First-principles data

amorphous mixed oxide of indium, gallium and zinc in the atomic proportions 3:1:2, Ga atom (with a share of the trapped electrons; neighbours O at 1.88, 1.94 and 2.00 Å; nearest metal Zn at 2.42 Å; 4.23 Å from the defect) at interstitial H (charge -1; as a hydroxyl; nearest metals Zn at 2.4 Å, Zn at 2.4 Å, Zn at 2.5 Å, In at 2.8 Å and In at 2.9 Å)
functional: LAK ΔSCF on r2SCAN geometries
remark: not checked against measurements; a learned potential made the glass; metals trap two of the electrons, and in HSE06 such forms are almost never as stable as charge +1; without the cell's charged background, about 0.2 eV higher per unit of positive charge
core-electron binding energy shift ΔCEBE of Ga 2p from the Ga mean in the defect-free film: -0.49 eV

gallium arsenide (GaAs), P replacing Ga, charge +2, atom: Ga with 4 As at 2.43 to 2.53 Å, 4.0 Å from the defect
functional: PBEsol ΔSCF on r2SCAN geometries
remark: such values missed their lab check, which had only other elements; one k-point can split like atoms by about 0.3 eV
Ga 2p binding energy shift with respect to the pristine bulk: 0.49 eV

amorphous In-Ga mixed oxide with a molar In-to-Ga ratio of 1:5, Ga atom (neighbours O at 1.92, 1.98, 1.99 and 2.02 Å; H at 1.61 Å; nearest metal Ga at 2.90 Å; 1.61 Å from the defect) at an O vacancy holding one H (charge -1; as H on metal; the missing O was bonded to 3 Ga; nearest metals Ga at 1.9 Å, Ga at 2.0 Å, Ga at 2.6 Å, Ga at 3.2 Å and Ga at 3.4 Å)
functional: LAK ΔSCF on r2SCAN geometries
remark: not checked against measurements; a learned potential made the glass; metals trap two of the electrons, and in HSE06 such forms are almost never as stable as charge +1; without the cell's charged background, about 0.2 eV higher per unit of positive charge
core-electron binding energy shift ΔCEBE of Ga 2p from the Ga mean in the defect-free film: -0.29 eV

low-density a-InGaZnO4 model with ρ = 4.75 g·cm⁻³, Ga atom (with a share of the trapped electrons; neighbours O at 1.89, 1.90 and 1.91 Å; nearest metal Zn at 2.49 Å; 3.44 Å from the defect) at interstitial H (charge -1; as a hydroxyl; nearest metals In at 2.5 Å, Zn at 2.6 Å, In at 2.8 Å, Zn at 2.8 Å and Zn at 2.8 Å)
functional: LAK ΔSCF on r2SCAN geometries
remark: not checked against measurements; a learned potential made the glass; metals trap two of the electrons, and in HSE06 such forms are almost never as stable as charge +1; includes a lasting rearrangement of the glass; without the cell's charged background, about 0.2 eV higher per unit of positive charge
core-electron binding energy shift ΔCEBE of Ga 2p from the Ga mean in the defect-free film: -1.07 eV

amorphous mixed oxide of indium, gallium and zinc in the atomic proportions 2:3:1, Ga atom (with a share of the trapped electrons; neighbours O at 1.95, 1.98 and 2.02 Å; nearest metal In at 2.84 Å; 4.28 Å from the defect) at an O vacancy holding one H (charge -1; as H on metal; the missing O was bonded to 1 In and 2 Ga; nearest metals Ga at 1.6 Å, Ga at 2.2 Å, In at 2.5 Å, Ga at 2.7 Å and Ga at 3.5 Å)
functional: HSE06 ΔSCF on r2SCAN geometries
remark: not checked against measurements; a learned potential made the glass; it may ionize in a larger cell; metals trap two of the electrons, and in HSE06 such forms are almost never as stable as charge +1; without the cell's charged background, about 0.2 eV higher per unit of positive charge
core-electron binding energy shift ΔCEBE of Ga 2p from the Ga mean in the defect-free film: -0.68 eV

amorphous mixed oxide of indium, gallium and zinc in the atomic proportions 1:4:1, Ga atom (neighbours O at 1.89, 1.94, 1.94 and 2.20 Å; H at 1.57 Å; nearest metal Ga at 2.86 Å; 1.57 Å from the defect) at an O vacancy holding two H (charge 0; as two H on metals; the missing O was bonded to 1 In and 2 Ga; nearest metals Ga at 2.1 Å, Ga at 2.4 Å, In at 2.5 Å, Ga at 2.9 Å and Ga at 3.3 Å)
functional: HSE06 ΔSCF on r2SCAN geometries
remark: not checked against measurements; a learned potential made the glass
core-electron binding energy shift ΔCEBE of Ga 2p from the Ga mean in the defect-free film: -0.11 eV

amorphous mixed oxide of indium, gallium and zinc in the atomic proportions 2:2:1, Ga atom (neighbours O at 1.82, 1.82, 1.85 and 1.96 Å; nearest metal Ga at 3.17 Å), defect-free, quenched sample 5
functional: HSE06 ΔSCF on r2SCAN geometries
remark: not checked against measurements; a learned potential made the glass
core-electron binding energy shift ΔCEBE of Ga 2p from the Ga mean in the defect-free film: -0.13 eV

beta-gallium(III) oxide, vacancy–S complex (V_O–S_O), charge +2, on the O site with 4 Ga at 1.87 to 2.07 Å and the O site with 3 Ga at 1.84 to 1.94 Å, atom: Ga with 4 O at 1.84 to 2.16 Å and 1 S at 2.23 Å, 2.2 Å from the defect
functional: r2SCAN ΔSCF
remark: such values missed their lab check, which had only other elements
Ga 2p BE shift referenced to the same crystallographic site in the pristine host: 0.94 eV
Ga 2p core-level shift with respect to the site-averaged pristine bulk value: 0.89 eV
initial-state term of ΔE_B(Ga 2p) (defective minus perfect crystal, same site): 1.23 eV
final-state contribution to the Ga 2p core-level shift relative to the same site in the perfect crystal: -0.29 eV

amorphous In-Ga-Zn oxide (In:Ga:Zn = 4:2:3), Ga atom (with a share of the trapped electrons; neighbours O at 1.85, 1.96 and 1.98 Å; nearest metal Zn at 2.46 Å; 2.91 Å from the defect) at an O vacancy holding one H (charge -1; as H on metal; the missing O was bonded to 2 In and 1 Ga; nearest metals In at 1.9 Å, In at 2.1 Å, Ga at 2.9 Å, In at 3.1 Å and Ga at 3.2 Å)
functional: LAK ΔSCF on r2SCAN geometries
remark: not checked against measurements; a learned potential made the glass; it may ionize in a larger cell; metals trap two of the electrons, and in HSE06 such forms are almost never as stable as charge +1; includes a lasting rearrangement of the glass; without the cell's charged background, about 0.2 eV higher per unit of positive charge
core-electron binding energy shift ΔCEBE of Ga 2p from the Ga mean in the defect-free film: -0.58 eV

amorphous mixed oxide of indium, gallium and zinc in the atomic proportions 2:1:1, Ga atom (neighbours O at 1.83, 1.88 and 1.89 Å; H at 1.71 Å; nearest metal Zn at 2.63 Å; 1.71 Å from the defect) at an O vacancy holding two H (charge +2; as one H on metal and a hydroxyl; the missing O was bonded to 1 In, 1 Ga and 1 Zn; nearest metals Ga at 1.8 Å, Zn at 2.1 Å, In at 2.1 Å, Ga at 3.0 Å and Zn at 3.6 Å)
functional: HSE06 ΔSCF on r2SCAN geometries
remark: not checked against measurements; a learned potential made the glass; includes a lasting rearrangement of the glass; without the cell's charged background, about 0.2 eV higher per unit of positive charge
core-electron binding energy shift ΔCEBE of Ga 2p from the Ga mean in the defect-free film: 0.44 eV

amorphous mixed oxide of indium, gallium and zinc in the atomic proportions 1:3:2, Ga atom (neighbours O at 1.81, 1.82 and 1.84 Å; H at 1.69 Å; nearest metal Ga at 2.99 Å; 1.69 Å from the defect) at an O vacancy holding one H (charge +1; as H on metal; the missing O was bonded to 3 Ga; nearest metals Ga at 1.7 Å, Ga at 1.9 Å, Ga at 2.0 Å, Zn at 3.5 Å and Zn at 3.5 Å)
functional: r2SCAN ΔSCF
remark: not checked against measurements; a learned potential made the glass; without the cell's charged background, about 0.2 eV higher per unit of positive charge
core-electron binding energy shift ΔCEBE of Ga 2p from the Ga mean in the defect-free film: 0.21 eV

silicon (Si), C–Ga complex (C_i–Ga_Si), charge -1, atom: Ga with 4 Si at 2.40 to 2.60 Å, part of the defect
functional: PBEsol ΔSCF on r2SCAN geometries
remark: such values missed their lab check, which had only other elements; one k-point can split like atoms by about 0.3 eV
Ga 2p core-level binding energy shift relative to substitutional Ga on the Si site in charge state -1: 0.42 eV

gallium nitride (GaN), N–S complex (N_i–S_N), charge 0, atom: Ga with 3 N at 1.91 to 1.92 Å and 1 S at 2.16 Å, 2.2 Å from the defect
functional: r2SCAN ΔSCF
remark: such values missed their lab check, which had only other elements
Ga 2p binding energy shift with respect to the pristine bulk: 0.15 eV
initial-state component of the gallium 2p XPS chemical shift, referenced to the defect-free host: 0.37 eV
core-hole screening component of the gallium 2p XPS chemical shift vs. the defect-free crystal: -0.22 eV

amorphous In-Ga mixed oxide with a molar In-to-Ga ratio of 1:1, Ga atom (with a share of the trapped electrons; neighbours O at 1.87, 1.87 and 1.96 Å; nearest metal Ga at 2.50 Å; 1.51 Å from the defect) at an O vacancy (charge 0; the missing O was bonded to 3 Ga; nearest metals Ga at 1.5 Å, Ga at 1.7 Å, Ga at 2.5 Å, In at 3.0 Å and Ga at 3.3 Å)
functional: HSE06 ΔSCF on r2SCAN geometries
remark: not checked against measurements; a learned potential made the glass
core-electron binding energy shift ΔCEBE of Ga 2p from the Ga mean in the defect-free film: -0.53 eV

amorphous Ga-Zn oxide (Ga:Zn = 2:1), Ga atom (with a share of the trapped electrons; neighbours O at 1.90, 1.98, 2.03 and 2.18 Å; nearest metal Ga at 2.53 Å; 1.55 Å from the defect) at an O vacancy holding one H (charge -1; as H on metal; the missing O was bonded to 3 Ga; nearest metals Ga at 1.4 Å, Ga at 1.6 Å, Ga at 2.2 Å, Ga at 3.4 Å and Zn at 3.4 Å)
functional: r2SCAN ΔSCF
remark: not checked against measurements; a learned potential made the glass; metals trap two of the electrons, and in HSE06 such forms are almost never as stable as charge +1; without the cell's charged background, about 0.2 eV higher per unit of positive charge
core-electron binding energy shift ΔCEBE of Ga 2p from the Ga mean in the defect-free film: -0.43 eV

amorphous In-Ga mixed oxide with a molar In-to-Ga ratio of 3:1, Ga atom (neighbours O at 1.86, 1.91 and 1.97 Å; H at 1.54 Å; nearest metal In at 3.15 Å; 1.54 Å from the defect) at interstitial H (charge -1; as H on metal; nearest metals Ga at 1.5 Å, Ga at 3.0 Å, In at 3.0 Å, Ga at 3.1 Å and Ga at 3.2 Å)
functional: LAK ΔSCF on r2SCAN geometries
remark: not checked against measurements; a learned potential made the glass; usually not the lowest form at this charge; without the cell's charged background, about 0.2 eV higher per unit of positive charge
core-electron binding energy shift ΔCEBE of Ga 2p from the Ga mean in the defect-free film: -0.19 eV

Al2O3 on the cation-terminated (001) face of In0.5Ga0.5As, Ga atom (bonded to 1 O at 1.80 Å and 2 As at 2.42 to 2.50 Å; 0.0 Å from the defect's centre; 0.9 Å into the In0.5Ga0.5As from the interface) at a Ga dangling bond (backed by two As and one O) (charge +1; 0.9 Å into the In0.5Ga0.5As from the interface) in a stack
functional: r2SCAN ΔSCF on HSE06 geometries
remark: atoms' shifts narrowly missed their lab check; one small model of the interface; the alloy is an ordered stand-in
ΔE_B(Ga 2p) with respect to the mean E_B inside the In0.5Ga0.5As without the defect: 0.74 eV

amorphous mixed oxide of indium, gallium and zinc in the atomic proportions 3:2:1, metal atom (of those within 4 Å) whose 1s level changes most at interstitial H (charge +1)
functional: HSE06 ΔSCF on r2SCAN geometries
remark: not checked against measurements; a learned potential made the glass; without the cell's charged background, about 0.2 eV higher per unit of positive charge
average Ga 2p binding energy shift for 4 sites occupied by Ga, with respect to the Ga average in the defect-free film: 0.12 eV
lowest shift in Ga 2p core-electron binding energy (ΔCEBE) among 4 gallium sites, measured from the gallium mean in the defect-free film: -0.40 eV
maximum ΔE_B(Ga 2p) over 4 Ga-occupied sites, referenced to the mean for Ga in the defect-free film: 0.38 eV

amorphous Ga-Zn mixed oxide with a molar Ga-to-Zn ratio of 5:1, nearest metal to an H on metal at an O vacancy holding two H (charge 0)
functional: HSE06 ΔSCF on r2SCAN geometries
remark: not checked against measurements; a learned potential made the glass
average Ga 2p binding energy shift for 4 sites occupied by Ga, with respect to the Ga average in the defect-free film: -0.04 eV
lowest shift in Ga 2p core-electron binding energy (ΔCEBE) among 4 gallium sites, measured from the gallium mean in the defect-free film: -0.27 eV
maximum ΔE_B(Ga 2p) over 4 Ga-occupied sites, referenced to the mean for Ga in the defect-free film: 0.20 eV
Ga 2p ΔBE spread (1σ over the 4 selected sites that are Ga): 0.24 eV

amorphous In-Ga-Zn oxide (In:Ga:Zn = 1:1:4), Ga atom (neighbours O at 1.85, 1.86 and 1.88 Å; H at 1.60 Å; nearest metal In at 2.97 Å; 1.6 Å from the defect) at an O vacancy holding one H (charge -1; as H on metal; the missing O was bonded to 1 In, 1 Ga and 1 Zn; nearest metals Ga at 2.0 Å, In at 2.1 Å, Zn at 2.4 Å, In at 3.2 Å and Zn at 3.5 Å)
functional: HSE06 ΔSCF on r2SCAN geometries
remark: not checked against measurements; a learned potential made the glass; it may ionize in a larger cell; metals trap two of the electrons, and in HSE06 such forms are almost never as stable as charge +1; without the cell's charged background, about 0.2 eV higher per unit of positive charge
core-electron binding energy shift ΔCEBE of Ga 2p from the Ga mean in the defect-free film: -0.32 eV

amorphous mixed oxide of indium, gallium and zinc in the atomic proportions 1:3:6, nearest metal to an H on metal at an O vacancy holding one H (charge +1)
functional: r2SCAN ΔSCF
remark: not checked against measurements; a learned potential made the glass; without the cell's charged background, about 0.2 eV higher per unit of positive charge; some sites include a lasting rearrangement of the glass
average Ga 2p binding energy shift for 8 sites occupied by Ga, with respect to the Ga average in the defect-free film: 0.19 eV
lowest shift in Ga 2p core-electron binding energy (ΔCEBE) among 8 gallium sites, measured from the gallium mean in the defect-free film: -0.19 eV
maximum ΔE_B(Ga 2p) over 8 Ga-occupied sites, referenced to the mean for Ga in the defect-free film: 0.46 eV

Al2O3 film on the Al0.25Ga0.75N(0001) substrate, Ga atom (bonded to 4 N at 1.95 to 1.97 Å; 1.6 Å into the Al0.25Ga0.75N from the interface at the N face (000-1) of Al0.25Ga0.75N) in a stack
functional: r2SCAN ΔSCF on HSE06 geometries
remark: atoms' shifts narrowly missed their lab check; one small model of the interface; the glass has partly ordered
Ga 2p binding energy shift relative to the average inside the Al0.25Ga0.75N layer: 0.06 eV

amorphous mixed oxide of indium, gallium and zinc in the atomic proportions 4:1:1, Ga atom (neighbours O at 1.89, 1.93, 1.94 and 2.05 Å; H at 1.63 Å; nearest metal Zn at 3.18 Å; 1.63 Å from the defect) at an O vacancy holding one H (charge -1; as H on metal; the missing O was bonded to 2 In and 2 Ga; nearest metals Ga at 1.8 Å, Ga at 2.2 Å, In at 2.3 Å, In at 2.3 Å and Ga at 3.4 Å)
functional: HSE06 ΔSCF on r2SCAN geometries
remark: not checked against measurements; a learned potential made the glass; the structure isn't a minimum in HSE06; it may ionize in a larger cell; metals trap two of the electrons, and in HSE06 such forms are almost never as stable as charge +1; without the cell's charged background, about 0.2 eV higher per unit of positive charge
core-electron binding energy shift ΔCEBE of Ga 2p from the Ga mean in the defect-free film: -0.06 eV

Al2O3 film on the GaN(0001) substrate, Ga atom (bonded to 1 O at 1.90 Å and 3 N at 1.94 to 1.95 Å; 0.9 Å into the GaN from the interface at the Ga face (0001) of GaN) in a stack
functional: PBEsol ΔSCF on HSE06 geometries
remark: atoms' shifts narrowly missed their lab check; one small model of the interface; the glass has partly ordered
Ga 2p binding energy shift relative to the average inside the GaN layer: 0.18 eV
initial-state Ga 2p CLS (vs. GaN interior average): -0.06 eV
final-state contribution to the Ga 2p core-level shift relative to the mean line inside the GaN: 0.24 eV

amorphous mixed oxide of indium, gallium and zinc in the atomic proportions 3:1:1, Ga atom (neighbours O at 1.87, 1.90, 1.91 and 2.18 Å; H at 1.63 Å; nearest metal Zn at 2.98 Å; 1.63 Å from the defect) at an O vacancy holding one H (charge -1; as H on metal; the missing O was bonded to 3 In and 1 Ga; nearest metals Ga at 1.7 Å, In at 2.4 Å, In at 2.6 Å, In at 2.9 Å and In at 3.4 Å)
functional: r2SCAN ΔSCF
remark: not checked against measurements; a learned potential made the glass; it may ionize in a larger cell; metals trap two of the electrons, and in HSE06 such forms are almost never as stable as charge +1; includes a lasting rearrangement of the glass; without the cell's charged background, about 0.2 eV higher per unit of positive charge
core-electron binding energy shift ΔCEBE of Ga 2p from the Ga mean in the defect-free film: -0.13 eV

amorphous mixed oxide of indium, gallium and zinc in the atomic proportions 5:1:3, Ga atom (neighbours O at 1.82, 1.83, 1.83 and 1.89 Å; nearest metal In at 3.00 Å), defect-free, quenched sample 3
functional: r2SCAN ΔSCF
remark: not checked against measurements; a learned potential made the glass
core-electron binding energy shift ΔCEBE of Ga 2p from the Ga mean in the defect-free film: -0.25 eV

SiO2 on polar-face GaN, Ga atom (bonded to 4 N at 1.94 to 1.97 Å; 3.0 Å from the defect's centre; 5.9 Å into the GaN from the interface at the Ga face (0001) of GaN) at interstitial H (charge +1; 4.7 Å into the GaN from the interface at the Ga face (0001) of GaN) in a stack
functional: r2SCAN ΔSCF on HSE06 geometries
remark: atoms' shifts narrowly missed their lab check; one small model of the interface
Ga 2p BE shift vs. the same atom without the defect: 0.37 eV

gallium phosphide (GaP), N replacing P, charge 0, atom: Ga with 1 N at 2.05 Å and 3 P at 2.40 Å, 2.1 Å from the defect
functional: HSE06 ΔSCF on r2SCAN geometries
remark: such values missed their lab check, which had only other elements
Ga 2p binding energy shift with respect to the pristine bulk: 0.27 eV

amorphous Al2O3 on β-Ga2O3(-201), Ga atom (bonded to 6 O at 1.91 to 2.22 Å; 0.1 Å into the β-Ga2O3 from the interface) in a stack
functional: r2SCAN ΔSCF on HSE06 geometries
remark: atoms' shifts narrowly missed their lab check; one small model of the interface; the glass has partly ordered
E_B(Ga 2p) − mean E_B(Ga 2p, β-Ga2O3 interior): -0.29 eV

amorphous In-Ga oxide (In:Ga = 2:1), Ga atom (neighbours O at 1.83, 1.93, 2.03 and 2.11 Å; H at 1.62 Å; nearest metal In at 3.10 Å; 1.62 Å from the defect) at an O vacancy holding two H (charge 0; as two H on metals; the missing O was bonded to 3 In and 1 Ga; nearest metals Ga at 1.9 Å, In at 2.2 Å, In at 2.3 Å, In at 2.5 Å and In at 3.4 Å)
functional: HSE06 ΔSCF on r2SCAN geometries
remark: not checked against measurements; a learned potential made the glass
core-electron binding energy shift ΔCEBE of Ga 2p from the Ga mean in the defect-free film: -0.22 eV

amorphous mixed oxide of indium, gallium and zinc in the atomic proportions 1:1:2, Ga atom (neighbours O at 1.82, 1.83 and 1.85 Å; H at 1.67 Å; nearest metal Zn at 2.97 Å; 1.67 Å from the defect) at an O vacancy holding one H (charge -1; as H on metal; the missing O was bonded to 1 Ga and 2 Zn; nearest metals Ga at 1.8 Å, Zn at 2.0 Å, Zn at 2.6 Å, Zn at 3.2 Å and Zn at 3.7 Å)
functional: LAK ΔSCF on r2SCAN geometries
remark: not checked against measurements; a learned potential made the glass; it may ionize in a larger cell; metals trap two of the electrons, and in HSE06 such forms are almost never as stable as charge +1; includes a lasting rearrangement of the glass; without the cell's charged background, about 0.2 eV higher per unit of positive charge
core-electron binding energy shift ΔCEBE of Ga 2p from the Ga mean in the defect-free film: 0.33 eV

amorphous In-Ga-Zn oxide (In:Ga:Zn = 1:2:1), Ga atom (with a share of the trapped electrons; neighbours O at 1.85, 1.92 and 1.97 Å; nearest metal Zn at 2.44 Å; 1.44 Å from the defect) at an O vacancy holding one H (charge -1; as H on metal; the missing O was bonded to 3 Ga; nearest metals Ga at 1.4 Å, Zn at 2.0 Å, Ga at 2.3 Å, Zn at 3.0 Å and Ga at 3.2 Å)
functional: LAK ΔSCF on r2SCAN geometries
remark: not checked against measurements; a learned potential made the glass; metals trap two of the electrons, and in HSE06 such forms are almost never as stable as charge +1; without the cell's charged background, about 0.2 eV higher per unit of positive charge
core-electron binding energy shift ΔCEBE of Ga 2p from the Ga mean in the defect-free film: -0.59 eV